Simulation summary

Calculations on PtIr3Ge2 in P-6m2 with WC yield a near-Fermi-level density of states (DOS, window half-width ≈ 0.2 eV) of 0.409 states/eV per atom. With DFT-r2SCAN, we obtain for NaYZn2Ga2 in P-3m1 a near-Fermi-level density of states (DOS, window half-width ≈ 0.2 eV) of 0.266 states/eV per atom.